Crystal & System & Functional & Remark & Isotropic ³¹P hyperfine coupling a [MHz] & Axial ³¹P hyperfine coupling b (A∥ = a + 2b) [MHz] \\
\hline
cubic GaP & missing P atom, charge -2, spin 1/2, about C2 symmetry, nucleus: P with 4 Ga at 2.36 to 2.58 Å, 4.01 Å from the atom with the most spin, mean of 2 alike & hybrid DFT (HSE06) & this charge is never the stable one; rough, as it's sensitive to the k-mesh; the isotropic part lacks core polarization & 75.0 & 3.91 \\